DFT results

| compound | symmetry | case | functional | remark | result |
|---|---|---|---|---|---|
| bare tetragonal SrTiO3(001), SrO-ended | - | ordered monolayer of the thiol C10H5F17S (R-SH → RS* + H*, R = 1H,1H,2H,2H-perfluorodecyl, H* on a surface anion), 1.65 molecules per nm², 1 per cell | r²SCAN+rVV10 on rev-vdW-DF2 geometries | not checked against measurements | per-molecule reaction energy ΔE_r (from the uncoated surface and gaseous reactant, ΔE_r < 0 favorable) -2.64 eV |
| Ta4N3 | I4/mmm | interstitial F, another low site, F takes a site of N and pushes that atom out, F next to 5 Ta and 4 N, host N displaced off the lattice sites, 0.66 Å from the nearest ideal N site | r²SCAN | - | minimum F-Ta distance 2.06 angstrom; minimum F-N distance 2.59 angstrom |